the reaction 11 Al3Ti(s) + Ti(C6H6)2(g) → 12 TiC(s) + 33 Al(s) + 6 H2(g) by optB88-vdW//rev-vdW-DF2 (remark: this method missed its lab check, putting depositions too far uphill) => reaction energy from total electronic energies -5.67 eV, Gibbs free energy of reaction at 200 °C and 1 bar partial pressure of each gas -10.53 eV, Gibbs free energy of reaction at 300 °C and 1 bar partial pressure of each gas -11.22 eV, Gibbs free energy of reaction at 400 °C and 1 bar partial pressure of each gas -11.91 eV
isolated neutral Ru–W atom pair, lowest-energy state found, classical scattering from the repulsive branch, as a function of c.m. collision energy by scalar-relativistic r2SCAN (remark: not checked against measurements) => elastic momentum-transfer cross section Q_m at 100 eV 4.67 Å², elastic momentum-transfer cross section Q_m at 300 eV 3.21 Å², elastic momentum-transfer cross section Q_m at 1000 eV 1.93 Å², elastic momentum-transfer cross section Q_m at 3000 eV 1.09 Å²
non-crystalline Si3N4 with 4.3 surface NH2 and 4.3 surface NH per square nanometer, full inhibitor layer of dichlorodimethylsilane (bound by SiMe2Cl2 + H* → SiC2H6Cl* + HCl), 2.6 molecules per nm² in a 1.16 nm² surface cell by ωB97M-V//r2SCAN+rVV10 (remark: r2SCAN+rVV10 missed its lab check on layers' densities and losses; one patch of a glass that a learned potential made; the slab has a lower form) => mean energy of reaction per molecule -0.13 eV, reaction energy for returning the most weakly bound molecule to the layer 0.01 eV
low-density a-InGaZnO4 (ρ = 4.75 g/cm³), O atom (neighbours Ga at 1.94 Å (which has 4 O), Zn at 2.00 Å (4 O), In at 2.17 Å (5 O), In at 2.25 Å (5 O); 1.8 Å from the defect) at an O vacancy (charge +2; the missing O was bonded to 2 In and 1 Ga; nearest metals Ga at 1.7 Å, In at 2.5 Å, In at 2.7 Å, Zn at 3.1 Å and In at 3.4 Å) by DFT (r2SCAN) (remark: such values missed their lab check; a learned potential made the glass) => nuclear quadrupole coupling constant C_Q of ¹⁷O -2.26 MHz, η_Q 0.25